r²SCAN run on tetragonal Bi2 Cd1 Ge1 [I4̄2d, #122] finished: cell volume per atom = 34.8 A^3/atom
r2SCAN+D3(BJ) run on BiSe2 [C2/m], -3.6% uniaxial strain along [010] finished: cell volume per atom = 27.3 A^3/atom